monoclinic HfO2 [P21/c], C on O's site next to Nb on Hf's site, charge +2, spin 1/2, on the O site with 3 Hf at a mean 2.08 Å, about C1 symmetry, nucleus: Hf with 7 O at 2.04 to 2.29 Å, 3.06 Å from the atom with the most spin by r2SCAN on HSE06 geometries -> atomic spin population (Voronoi partitioning) 0.006 electrons